DFT results

At the r2SCAN+rVV10 level, NaLiTlMgSbSe4 in R3m shows a magnetic moment of 0.00 μB/atom.